Simulation summary

amorphous phase of LaAlO3, reaction Al-O + H2S → Al-SH + H-O of one molecule with one Al-O bond, final state, representative 1.78 Å Al–O bond, attacked Al with 4 O neighbours, leaving O with 2 Al + 2 La neighbours at 95°, 100°, 135° to the bond
functional: r²SCAN+rVV10
remark: a learned potential made the glass; other bonds change too; the molecule falls apart with no barrier
QTAIM charge of the attacked Al center: 2.48 e
Bader charge on the leaving O atom: -1.46 e
Bader charge of the sulfur from the molecule: -0.75 e
transferred-H Bader charge: 0.61 e